Relaxed structures from a DFT study of the Ga vacancy at the Ga core of the perfect 60° dislocation in GaAs (F-43m)

They can include metastable forms and reference structures, such as a clean host or a free molecule. Learned potentials proposed many of the starting structures, and made any amorphous part.

The defect in the dipole's cell (As288Ga287, charge -2, net moment 1 μB), relaxed in r2SCAN:
575
Lattice="18.9511 -19.7375 -0.8986 22.6495 19.7375 0.508 0 0 16.0337" pbc="T T T"
As 24.899 -0.398 -0.192
Ga 27.182 0.472 -0.075
As 23.028 -3.696 0.012
Ga 18.339 -2.881 -0.001
Ga 25.336 -2.84 0.031
Ga 23.184 -6.159 0.143
As 16.101 -3.756 0.086
As 20.633 -16.861 0.21
Ga 23.014 -16.025 0.206
As 23.183 -13.558 0.236
As 25.604 -10.271 0.231
Ga 20.922 -9.45 0.222
As 20.875 -6.988 0.162
As 27.956 -6.913 0.209
Ga 16.263 -6.198 0.223
As 30.311 -3.429 0.222
Ga 16.088 -16.048 0.273
As 16.261 -13.589 0.327
Ga 25.548 -12.761 0.251
Ga 18.564 -12.745 0.266
As 18.617 -10.288 0.266
Ga 27.95 -9.427 0.271
Ga 30.293 -5.965 0.279
Ga 14.055 -9.491 0.385
As 14.007 -7.065 0.388
Ga 11.643 -3.019 0.415
As 11.137 -0.644 0.384
As 11.773 -10.307 0.508
Ga 32.826 -2.721 0.496
Ga 9.471 -6.372 0.619
As 7.159 -7.051 0.723
As 9.469 -3.988 0.743
As 40.412 -0.438 0.662
Ga 35.811 0.437 0.718
As 33.374 -0.296 0.775
As 36.424 2.857 0.845
Ga 5.164 -2.858 0.874
Ga 1.183 0.44 1.046
Ga 32.02 3.916 0.973
As 32.106 6.319 1.049
Ga 34.413 7.017 0.957
As 5.702 -0.44 1.072
Ga 8.13 0.33 1.067
As 8.818 2.744 1.138
As 29.926 2.781 1.051
Ga 27.569 7.072 1.245
Ga 29.81 10.277 1.161
Ga 11.357 3.453 1.266
As 11.314 6.004 1.251
As 25.319 6.179 1.347
Ga 13.652 6.927 1.328
As 13.655 9.447 1.278
As 27.518 9.495 1.26
Ga 16.002 10.275 1.35
Ga 22.976 10.275 1.349
Ga 25.329 13.585 1.338
Ga 25.478 3.724 1.4
As 18.409 6.149 1.409
Ga 20.719 6.976 1.403
As 20.67 9.44 1.376
As 23.025 12.734 1.379
As 16.06 12.761 1.356
Ga 18.42 13.557 1.396
As 25.498 16.039 1.418
As 14.448 -0.544 1.548
As 16.257 2.834 1.465
As 23.228 2.856 1.507
Ga 18.564 3.682 1.495
As 18.612 16.021 1.458
Ga 20.984 16.86 1.465
Ga 16.681 0.384 1.671
Ga 23.647 0.41 1.745
As 21.379 -0.438 1.757
As 28.715 -0.134 1.842
As 19.524 -3.716 2.025
Ga 21.803 -2.879 1.987
As 26.624 -3.631 2.06
Ga 14.932 -2.932 2.072
Ga 28.923 -2.583 2.122
Ga 19.518 -16.026 2.221
Ga 22.029 -12.733 2.24
As 22.088 -10.268 2.228
Ga 24.419 -9.444 2.224
As 17.418 -7.016 2.227
As 24.392 -6.971 2.161
Ga 19.697 -6.17 2.158
Ga 26.718 -6.103 2.185
As 17.183 -16.888 2.259
As 19.699 -13.567 2.261
Ga 15.157 -12.741 2.343
As 29.116 -10.313 2.294
Ga 17.473 -9.464 2.275
As 31.472 -6.88 2.31
As 15.19 -10.302 2.373
Ga 12.864 -6.271 2.41
As 12.748 -3.856 2.397
Ga 10.627 -9.535 2.534
Ga 33.848 -6.109 2.453
As 33.998 -3.628 2.5
As 10.608 -7.132 2.595
Ga 36.43 -2.863 2.566
As 36.945 -0.432 2.679
Ga 39.326 0.415 2.671
Ga 6.071 -6.21 2.752
Ga 8.457 -3.096 2.79
Ga 32.323 0.733 2.811
As 6.155 -3.777 2.853
Ga 35.392 3.764 2.862
As 35.518 6.195 2.941
As 2.26 -0.415 3.044
As 33.092 3.073 2.96
Ga 28.832 3.762 3.005
As 9.046 -0.728 3.094
Ga 4.639 0.436 3.074
As 5.196 2.864 3.106
Ga 7.647 3.622 3.137
Ga 30.973 7.088 3.07
As 30.956 9.497 3.139
As 7.756 6.114 3.161
As 28.726 6.21 3.188
Ga 10.137 6.897 3.234
As 12.668 2.706 3.31
As 24.113 9.449 3.345
Ga 12.486 10.332 3.26
Ga 26.394 10.303 3.277
As 26.422 12.741 3.328
Ga 13.147 0.234 3.43
As 26.623 2.881 3.398
Ga 14.992 3.635 3.425
As 14.879 6.122 3.356
As 21.888 6.154 3.412
Ga 17.21 6.965 3.399
Ga 24.172 6.995 3.353
As 17.179 9.442 3.363
Ga 19.51 10.261 3.38
As 19.569 12.727 3.398
Ga 21.898 13.561 3.393
Ga 24.424 16.888 3.438
As 19.775 2.856 3.524
Ga 22.057 3.695 3.489
As 22.09 16.021 3.458
Ga 27.152 0.444 3.595
As 17.907 -0.445 3.723
Ga 20.173 0.407 3.718
As 24.884 -0.423 3.773
As 23.023 -3.705 4.021
Ga 18.34 -2.88 4.007
Ga 25.331 -2.86 4.01
Ga 23.181 -6.166 4.147
As 16.102 -3.754 4.094
As 20.634 -16.861 4.216
Ga 23.014 -16.025 4.214
As 23.183 -13.557 4.243
As 25.606 -10.27 4.238
Ga 20.921 -9.452 4.229
As 20.873 -6.991 4.171
As 27.962 -6.909 4.211
Ga 16.264 -6.196 4.23
As 30.34 -3.422 4.181
Ga 16.092 -16.044 4.272
As 16.262 -13.587 4.332
Ga 25.549 -12.76 4.259
Ga 18.565 -12.745 4.272
As 18.616 -10.288 4.274
Ga 27.953 -9.423 4.278
Ga 30.304 -5.959 4.283
Ga 14.06 -9.485 4.392
As 14.008 -7.061 4.397
Ga 11.642 -3.021 4.423
As 11.137 -0.646 4.393
As 11.778 -10.294 4.517
Ga 32.861 -2.724 4.504
Ga 9.469 -6.376 4.626
As 7.157 -7.058 4.729
As 40.411 -0.436 4.668
As 33.489 -0.305 4.718
Ga 35.888 0.431 4.699
As 9.468 -3.991 4.751
As 36.432 2.86 4.838
Ga 5.164 -2.857 4.883
Ga 32.109 3.964 5.006
Ga 34.427 7.035 4.965
As 5.702 -0.44 5.08
Ga 8.13 0.33 5.075
Ga 1.182 0.44 5.053
As 8.818 2.744 5.146
As 29.874 3.114 5.121
As 32.117 6.357 5.061
Ga 27.584 7.027 5.203
As 27.526 9.462 5.248
Ga 29.81 10.268 5.163
Ga 11.357 3.453 5.275
As 11.313 6.005 5.259
As 25.323 6.17 5.35
Ga 13.652 6.927 5.336
As 13.655 9.447 5.285
Ga 25.328 13.587 5.347
Ga 25.48 3.718 5.386
As 18.409 6.149 5.417
Ga 20.719 6.976 5.41
As 20.67 9.439 5.384
Ga 16.002 10.275 5.358
Ga 22.976 10.274 5.356
As 23.025 12.734 5.387
As 16.059 12.762 5.362
Ga 18.419 13.558 5.405
As 25.497 16.041 5.427
As 16.258 2.834 5.473
As 23.231 2.855 5.508
Ga 18.565 3.682 5.501
As 18.612 16.022 5.463
Ga 20.984 16.862 5.472
As 14.448 -0.543 5.557
Ga 16.681 0.384 5.679
Ga 23.662 0.415 5.726
As 21.39 -0.437 5.758
As 28.277 -0.367 5.769
As 19.524 -3.714 6.034
Ga 21.803 -2.88 5.993
Ga 30.284 0.893 5.969
As 26.617 -3.652 6.065
Ga 14.933 -2.93 6.08
Ga 28.97 -2.751 6.122
Ga 19.521 -16.025 6.228
Ga 22.031 -12.733 6.248
As 22.089 -10.268 6.236
Ga 24.421 -9.448 6.231
As 17.419 -7.014 6.235
As 24.391 -6.974 6.168
Ga 19.698 -6.169 6.166
Ga 26.72 -6.125 6.191
As 17.185 -16.884 6.262
As 19.701 -13.565 6.269
As 29.117 -10.313 6.301
Ga 17.476 -9.461 6.283
As 31.476 -6.884 6.316
Ga 15.167 -12.736 6.352
As 15.193 -10.299 6.381
Ga 12.866 -6.268 6.419
As 12.749 -3.853 6.406
Ga 10.632 -9.527 6.544
Ga 33.853 -6.116 6.465
As 34.013 -3.635 6.51
As 10.61 -7.126 6.604
Ga 36.442 -2.863 6.577
As 36.965 -0.433 6.694
Ga 39.339 0.417 6.687
Ga 6.07 -6.213 6.757
Ga 8.457 -3.097 6.797
Ga 32.555 0.707 6.771
As 6.154 -3.779 6.86
Ga 35.438 3.778 6.866
As 35.528 6.205 6.947
As 33.153 3.073 6.976
As 9.045 -0.728 7.102
As 2.26 -0.413 7.052
Ga 4.639 0.437 7.082
As 5.197 2.865 7.114
Ga 7.647 3.622 7.145
Ga 28.763 3.892 7.15
Ga 30.988 7.107 7.09
As 7.756 6.114 7.169
As 28.711 6.303 7.223
Ga 10.137 6.896 7.242
As 30.958 9.512 7.15
As 12.669 2.706 7.318
Ga 12.487 10.328 7.269
Ga 26.4 10.286 7.269
As 26.424 12.729 7.328
Ga 13.148 0.235 7.439
As 26.6 2.901 7.424
Ga 14.993 3.636 7.434
As 14.88 6.122 7.364
As 21.891 6.152 7.418
Ga 17.21 6.964 7.407
Ga 24.175 6.991 7.358
As 17.179 9.442 7.37
As 24.115 9.445 7.35
Ga 19.51 10.26 7.388
As 19.569 12.727 7.405
Ga 21.897 13.561 7.4
Ga 24.424 16.89 7.446
As 19.778 2.855 7.53
Ga 22.059 3.693 7.497
As 22.091 16.021 7.465
As 17.912 -0.444 7.73
Ga 20.179 0.407 7.721
Ga 27.074 0.485 7.727
As 24.842 -0.432 7.794
As 23.024 -3.706 8.029
Ga 18.341 -2.88 8.016
Ga 25.336 -2.868 8.026
As 16.102 -3.753 8.103
As 20.635 -16.86 8.224
Ga 23.015 -16.025 8.222
As 25.605 -10.272 8.247
Ga 20.923 -9.451 8.238
As 20.874 -6.99 8.179
As 27.96 -6.916 8.223
Ga 16.265 -6.195 8.239
Ga 23.183 -6.167 8.156
As 30.342 -3.434 8.21
Ga 16.107 -16.041 8.283
As 16.267 -13.585 8.342
As 23.183 -13.557 8.252
Ga 25.549 -12.762 8.268
Ga 18.569 -12.743 8.281
As 18.619 -10.286 8.282
Ga 27.953 -9.431 8.287
Ga 30.305 -5.983 8.292
Ga 14.062 -9.484 8.401
As 14.009 -7.06 8.405
Ga 11.643 -3.019 8.431
As 11.136 -0.644 8.401
As 11.779 -10.293 8.526
Ga 32.878 -2.737 8.511
Ga 9.47 -6.372 8.636
As 7.158 -7.052 8.739
As 40.421 -0.438 8.681
As 33.493 -0.315 8.747
Ga 35.899 0.438 8.707
As 9.468 -3.988 8.759
Ga 5.163 -2.858 8.89
As 36.448 2.865 8.851
Ga 32.13 3.958 9.014
Ga 34.434 7.035 8.974
As 5.7 -0.439 9.089
Ga 8.128 0.33 9.083
Ga 1.188 0.441 9.065
As 32.123 6.352 9.072
As 8.817 2.744 9.155
As 29.89 3.117 9.157
Ga 27.563 7.069 9.245
Ga 29.81 10.275 9.177
Ga 11.357 3.453 9.283
As 11.313 6.004 9.268
Ga 13.652 6.925 9.345
As 13.657 9.445 9.294
As 27.518 9.492 9.268
Ga 25.329 13.584 9.348
Ga 25.462 3.725 9.43
As 18.41 6.149 9.425
As 25.317 6.176 9.365
Ga 20.72 6.974 9.418
As 20.671 9.438 9.391
Ga 16.003 10.271 9.367
Ga 22.978 10.273 9.363
As 23.026 12.733 9.394
As 16.063 12.757 9.372
Ga 18.423 13.555 9.414
As 25.497 16.039 9.432
As 16.26 2.834 9.482
As 23.22 2.854 9.525
Ga 18.568 3.681 9.511
As 18.618 16.019 9.473
Ga 20.989 16.861 9.482
As 14.452 -0.541 9.564
Ga 16.686 0.385 9.688
As 21.378 -0.44 9.773
As 28.276 -0.355 9.815
Ga 23.642 0.414 9.76
As 19.525 -3.715 10.042
Ga 21.805 -2.881 10.005
As 26.612 -3.651 10.083
Ga 14.933 -2.929 10.089
Ga 28.962 -2.76 10.146
Ga 30.268 0.914 10.08
Ga 19.525 -16.024 10.238
As 22.09 -10.267 10.245
Ga 24.421 -9.447 10.241
As 17.42 -7.013 10.243
As 24.391 -6.973 10.178
Ga 19.699 -6.169 10.175
Ga 26.721 -6.128 10.204
As 17.192 -16.886 10.273
As 19.703 -13.565 10.278
Ga 22.032 -12.732 10.257
As 29.116 -10.315 10.312
Ga 17.478 -9.46 10.292
As 31.476 -6.885 10.329
Ga 15.171 -12.734 10.362
As 15.195 -10.297 10.39
Ga 12.867 -6.266 10.427
As 12.75 -3.852 10.415
Ga 33.855 -6.121 10.472
As 34.015 -3.639 10.523
Ga 10.633 -9.525 10.554
As 10.611 -7.125 10.612
Ga 36.447 -2.865 10.585
As 36.961 -0.433 10.703
Ga 39.339 0.416 10.693
Ga 6.07 -6.208 10.767
Ga 8.457 -3.095 10.806
Ga 32.565 0.728 10.798
As 6.154 -3.775 10.869
Ga 35.45 3.782 10.878
As 33.162 3.086 10.992
As 35.532 6.208 10.959
As 9.046 -0.727 11.11
As 2.26 -0.415 11.065
Ga 4.639 0.436 11.093
As 5.195 2.864 11.123
Ga 30.991 7.106 11.105
Ga 7.646 3.621 11.154
Ga 28.767 3.899 11.197
As 7.755 6.114 11.178
As 28.711 6.311 11.235
As 30.96 9.512 11.159
As 12.67 2.707 11.326
Ga 10.137 6.894 11.251
Ga 12.488 10.324 11.278
Ga 26.39 10.308 11.287
As 26.421 12.744 11.339
Ga 13.149 0.235 11.446
As 26.602 2.907 11.45
Ga 14.994 3.635 11.442
As 14.881 6.122 11.373
As 21.887 6.152 11.429
Ga 17.212 6.964 11.416
Ga 24.169 6.994 11.377
As 17.181 9.441 11.38
As 24.113 9.448 11.36
Ga 19.512 10.26 11.397
As 19.571 12.727 11.416
Ga 21.899 13.562 11.409
As 19.778 2.855 11.543
Ga 22.059 3.694 11.52
As 22.091 16.021 11.477
Ga 24.425 16.887 11.454
As 17.912 -0.443 11.742
Ga 20.18 0.408 11.743
As 24.841 -0.429 11.815
Ga 27.071 0.494 11.793
As 23.024 -3.704 12.041
Ga 18.341 -2.879 12.025
As 16.103 -3.752 12.111
Ga 25.336 -2.864 12.051
As 20.632 -16.861 12.236
Ga 23.013 -16.026 12.232
Ga 20.923 -9.45 12.248
As 20.875 -6.99 12.188
As 27.958 -6.914 12.235
Ga 16.266 -6.194 12.248
Ga 23.183 -6.165 12.167
As 30.339 -3.43 12.225
Ga 16.108 -16.043 12.291
As 23.183 -13.558 12.261
Ga 25.548 -12.762 12.277
Ga 18.569 -12.743 12.29
As 18.619 -10.286 12.292
As 25.605 -10.271 12.257
Ga 27.952 -9.431 12.297
Ga 30.302 -5.98 12.304
As 16.267 -13.585 12.351
Ga 14.062 -9.483 12.41
As 14.01 -7.059 12.414
Ga 11.643 -3.019 12.44
As 11.138 -0.643 12.408
As 11.78 -10.292 12.535
Ga 32.876 -2.735 12.52
Ga 9.471 -6.371 12.645
As 7.158 -7.05 12.746
As 40.404 -0.435 12.697
Ga 35.892 0.434 12.719
As 9.469 -3.987 12.768
As 33.49 -0.317 12.761
Ga 5.165 -2.857 12.9
As 36.453 2.86 12.86
Ga 32.12 3.955 13.034
Ga 34.43 7.036 12.985
As 5.704 -0.439 13.098
Ga 8.131 0.331 13.092
Ga 1.178 0.439 13.075
As 32.122 6.352 13.087
As 8.818 2.744 13.163
As 29.874 3.152 13.204
Ga 29.81 10.278 13.185
Ga 11.358 3.453 13.291
As 11.314 6.004 13.276
Ga 27.556 7.079 13.255
As 13.657 9.446 13.303
As 27.516 9.501 13.273
As 18.409 6.149 13.434
As 25.316 6.176 13.377
Ga 13.653 6.925 13.353
Ga 20.719 6.975 13.43
As 20.671 9.439 13.401
Ga 16.003 10.273 13.376
Ga 22.976 10.276 13.373
As 23.026 12.734 13.403
As 16.061 12.76 13.384
Ga 18.421 13.558 13.423
Ga 25.329 13.586 13.363
As 25.498 16.04 13.443
As 16.258 2.834 13.49
As 23.232 2.858 13.541
Ga 18.565 3.682 13.521
Ga 25.483 3.724 13.476
As 18.612 16.023 13.489
Ga 20.984 16.863 13.492
As 14.449 -0.542 13.572
Ga 16.683 0.385 13.696
As 21.394 -0.433 13.79
Ga 23.667 0.42 13.799
As 28.268 -0.336 13.871
Ga 21.805 -2.875 14.017
As 19.526 -3.713 14.05
As 26.617 -3.641 14.099
Ga 14.934 -2.929 14.097
Ga 19.517 -16.026 14.249
As 24.391 -6.97 14.188
Ga 19.699 -6.167 14.185
Ga 26.719 -6.117 14.215
Ga 28.969 -2.735 14.167
Ga 30.233 0.965 14.187
As 17.179 -16.887 14.289
As 19.7 -13.566 14.288
Ga 22.03 -12.733 14.266
As 22.089 -10.267 14.254
As 29.116 -10.314 14.321
Ga 17.477 -9.46 14.301
Ga 24.421 -9.445 14.251
As 17.42 -7.013 14.252
As 31.471 -6.882 14.341
Ga 15.168 -12.734 14.37
As 15.194 -10.297 14.399
Ga 12.868 -6.265 14.436
As 12.75 -3.851 14.423
Ga 33.848 -6.112 14.482
As 33.998 -3.63 14.542
Ga 10.635 -9.522 14.563
As 10.613 -7.122 14.621
Ga 36.429 -2.859 14.598
As 36.922 -0.426 14.735
Ga 39.312 0.417 14.712
Ga 6.071 -6.21 14.777
Ga 8.457 -3.096 14.815
Ga 32.54 0.732 14.802
As 6.155 -3.777 14.878
Ga 35.447 3.782 14.884
As 33.169 3.082 15
As 35.532 6.206 14.966
As 9.046 -0.728 15.119
As 2.261 -0.415 15.07
Ga 4.64 0.436 15.1
As 5.196 2.864 15.132
Ga 30.983 7.119 15.115
Ga 7.647 3.622 15.162
As 7.756 6.114 15.187
As 28.701 6.346 15.243
As 30.963 9.522 15.167
As 12.669 2.706 15.335
Ga 28.828 3.945 15.306
Ga 10.137 6.895 15.259
Ga 12.486 10.328 15.286
Ga 26.394 10.3 15.302
As 14.88 6.122 15.382
As 21.889 6.153 15.438
Ga 17.21 6.964 15.425
Ga 24.171 6.999 15.386
As 17.18 9.442 15.389
As 24.112 9.451 15.37
Ga 19.511 10.261 15.405
As 19.57 12.727 15.424
As 26.423 12.739 15.351
Ga 21.899 13.561 15.418
Ga 13.148 0.235 15.455
As 19.774 2.855 15.55
As 26.654 2.897 15.462
Ga 14.993 3.636 15.451
Ga 22.056 3.693 15.527
As 22.091 16.021 15.484
Ga 24.425 16.888 15.464
As 17.907 -0.446 15.748
Ga 20.173 0.407 15.746
